unsupported (001) nanosheet comprising 12 cationic layers of orthorhombic Pca21-HfO2, uncapped clean surfaces, c-axis polar, sides named for the polarization inherited from the bulk on cutting / PBEsol on r²SCAN+rVV10 geometries (remark: not checked against measurements) / relative energy of the parent bulk polymorph, referenced to bulk monoclinic P21/c: 60.0 meV per cation
unsupported (100) nanosheet comprising 2 cationic layers of orthorhombic Pca21-ZrO2, bare slab, polar direction along c / r²SCAN+rVV10 (remark: not checked against measurements) / relative energy of the parent bulk polymorph, referenced to bulk monoclinic P21/c: 34.8 meV per cation
a free-standing (110) film of 4 cation layers cut from tetragonal (P42/nmc) Hf0.5Zr0.5O2, indexed on a 3.6 × 3.6 × 5.2 Å cell, Hf and Zr in alternate planes, in-plane lattice relaxed, with areas as cut, bare, held to its symmetry / HSE06 on r²SCAN+rVV10 geometries (remark: not checked against measurements) / relative energy of the parent bulk polymorph, referenced to bulk monoclinic P21/c: 124.8 meV per cation